Simulation summary

compound & space group & system & method & remark & result & measured \\
\hline
In (100) & I4/mmm & 11.5 Å film & DFT (LDA) & - & work function 4.2 eV & In (I4/mmm): work function 4.09 eV (polycrystal, photoelectric effect) \\
Ga4B2Sb3P3 & P1 & - & DFT-r2SCAN & doubtful: the gap is so narrow that the bands may be inverted & mean electron effective mass 0.29 m_e & - \\
MgSn5O6 & Cm & neutral Sn vacancy (site 5 of 5), 36-atom cell, from the pure elements & PBE+D3(BJ) & - & formation energy 2.6 eV & - \\
CdMgCl2Br2 & Cm & two-dimensional structure, 3 layers & r2SCAN+rVV10 & doubtful & electron affinity 3.5 eV & - \\